First-principles data

PBEsol predicts that a film with its surfaces parallel to the (100) planes of VO₂ (vanadium(IV) oxide) (t ≈ 11 Å, outermost O atoms replaced with Se) has a mean density of states in a window of roughly ±0.2 eV centred on E_F of 0.460 states/eV per atom, a spin polarization around the Fermi energy of 82.89 % and a maximum local spin moment of 1.288 μ_B.
PBE gives the (110) surface plane of CsCl-type MnV (10.1-Å-thick slab) (remark: doubtful) a mean density of states in a window of roughly ±0.2 eV centred on E_F of 0.869 states/eV per atom.
PBE gives the (100) surface plane of Si₄TaW (#12) (8.0-Å-thick slab) a mean density of states in a window of roughly ±0.2 eV centred on E_F of 0.596 states/eV per atom.
PBEsol+SOC predicts that the (0001) surface plane of hexagonal close-packed elemental thallium (8.3-Å-thick slab) has a mean density of states in a window of roughly ±0.2 eV centred on E_F of 0.800 states/eV per atom.
PBE+D3(BJ) predicts that an atomically thin sheet of Se₄SnTi (#12) (3 ML) has a mean density of states in a window of roughly ±0.2 eV centred on E_F of 0.261 states/eV per atom.
r²SCAN predicts that the (010) surface plane of NbScSi₂ (#26) (10.4-Å-thick slab) has a mean density of states in a window of roughly ±0.2 eV centred on E_F of 0.654 states/eV per atom.
PBEsol predicts that the (100) surface plane of Cu₆Ni (#12) (12.4-Å-thick slab) has a mean density of states in a window of roughly ±0.2 eV centred on E_F of 0.434 states/eV per atom.
r2SCAN+D3(BJ) predicts that a (11-20) film of Ag (about 7 Å thick) (remark: doubtful: the k-mesh, or the interpolation on it, may be too coarse) has a mean density of states in a window of roughly ±0.2 eV centred on E_F of 0.240 states/eV per atom.
PBE predicts that the (101̄0) surface plane of 211 MAX phase vanadium aluminium carbide (5.0-Å-thick slab) (remark: doubtful) has a mean density of states in a window of roughly ±0.2 eV centred on E_F of 0.665 states/eV per atom.
PBEsol predicts that the (010) surface plane of GeMoSi (#11) (6.8-Å-thick slab) has a mean density of states in a window of roughly ±0.2 eV centred on E_F of 0.373 states/eV per atom.
PBE predicts that the (110) surface of Ti (Fm-3m) (11.5 Å film) has a mean density of states in a window of roughly ±0.2 eV centred on E_F of 1.557 states/eV per atom.
PBE+D3(BJ) predicts that an atomically thin sheet of CeTe₃ (cerium tritelluride) (#63) (1 layer thick) (remark: doubtful) has a mean density of states in a window of roughly ±0.2 eV centred on E_F of 1.618 states/eV per atom.
rev-vdW-DF2 predicts that C₂CrMo (#164) has a mean density of states in a window of roughly ±0.2 eV centred on E_F of 0.448 states/eV per atom and a ⟨v_F⟩ of 3.019 10⁵ m/s.
PW91 predicts that the (010) surface plane of Pt₂YZr (#38) (7.0-Å-thick slab) has a mean density of states in a window of roughly ±0.2 eV centred on E_F of 0.508 states/eV per atom.
BLYP gives the (010) surface plane of CoPW (#62) (5.6-Å-thick slab) a mean density of states in a window of roughly ±0.2 eV centred on E_F of 0.932 states/eV per atom.
PBE gives Fe2SeTe (Pmmn) a mean density of states in a window of roughly ±0.2 eV centred on E_F of 0.974 states/eV per atom, a spin polarization around the Fermi energy of -22.05 % and a maximum local spin moment of 1.607 μ_B.
LDA gives the (112̄0) surface plane of BBeZr (#187) (8.5-Å-thick slab) a mean density of states in a window of roughly ±0.2 eV centred on E_F of 0.490 states/eV per atom.
PBE predicts that the (100) surface plane of Ni₂Sc₂Sn (#127) (7.1-Å-thick slab) has a mean density of states in a window of roughly ±0.2 eV centred on E_F of 0.726 states/eV per atom.
PBEsol gives the (001) surface of Ta2VSi6 (C222) (6.5 Å film) a mean density of states in a window of roughly ±0.2 eV centred on E_F of 0.877 states/eV per atom.
PBE+D3(BJ) predicts that an atomically thin sheet of STeTi (#156) (2 ML) has a mean density of states in a window of roughly ±0.2 eV centred on E_F of 0.440 states/eV per atom.
PBEsol gives Ge₃PbSi₂ (#156) a mean density of states in a window of roughly ±0.2 eV centred on E_F of 0.149 states/eV per atom.
r²SCAN gives As₂CaPd₂ (#139) a mean density of states in a window of roughly ±0.2 eV centred on E_F of 0.351 states/eV per atom.
r²SCAN predicts that the (101̄0) surface plane of LaY (#194) (9.6-Å-thick slab) has a mean density of states in a window of roughly ±0.2 eV centred on E_F of 1.794 states/eV per atom.
PBE+D3(BJ) predicts that NbSnS2Se2 (Cm) has a mean density of states in a window of roughly ±0.2 eV centred on E_F of 0.398 states/eV per atom.
LDA gives the (110) surface of Cr3Te (Fm-3m) (8.3 Å film) a mean density of states in a window of roughly ±0.2 eV centred on E_F of 1.083 states/eV per atom, a spin polarization around the Fermi energy of 15.27 % and a maximum local spin moment of 1.042 μ_B.
rev-vdW-DF2 predicts that a sheet of PdAs2 (I4/mmm) (1 layer) (remark: doubtful) has a mean density of states in a window of roughly ±0.2 eV centred on E_F of 0.214 states/eV per atom.
PBEsol predicts that NiSi₄Ti (#123) has a mean density of states in a window of roughly ±0.2 eV centred on E_F of 0.358 states/eV per atom, a G_Hill of 99.78 GPa, an E_Hill of 244.7 GPa, a single-crystal elastic constant C11 of 245.2 GPa, a single-crystal elastic constant C12 of 92.19 GPa and a single-crystal elastic constant C13 of 99.75 GPa.
PBE predicts that the (100) surface plane of Si₂TaTi (#71) (8.9-Å-thick slab) (remark: doubtful) has a mean density of states in a window of roughly ±0.2 eV centred on E_F of 0.722 states/eV per atom.
PBE predicts that the (010) surface plane of Ni₂Si (dinickel silicide) (#62) (7.4-Å-thick slab) has a mean density of states in a window of roughly ±0.2 eV centred on E_F of 0.570 states/eV per atom.
r²SCAN gives the (010) surface of TiSi (Cmmm) (12.3 Å film) a mean density of states in a window of roughly ±0.2 eV centred on E_F of 0.636 states/eV per atom.
r2SCAN+SOC gives Hf2CN (P-3m1) a mean density of states in a window of roughly ±0.2 eV centred on E_F of 0.265 states/eV per atom and a ⟨v_F⟩ of 5.941 10⁵ m/s.
PBEsol gives the (10-10) surface of AuCuSb2 (P-3m1) (11.3 Å film) a mean density of states in a window of roughly ±0.2 eV centred on E_F of 0.311 states/eV per atom.